Simulation summary

Within GGA-PBEsol, intergranular diffusion of Ti along the Σ5 (210)[001] symmetrical tilt boundary in fcc Al (remark: the same calculation in r2SCAN missed its lab check) is found to have a relative stability of substitutional Ti (energy above the lowest-energy Ti state there) of 0.00 eV, an energy of the Ti–vacancy pair on the Al lattice sites above the Ti ground-state configuration there of 0.33 eV and an energy of the Ti interstitial/interstitialcy relative to the lowest-energy Ti configuration there of 0.21 eV.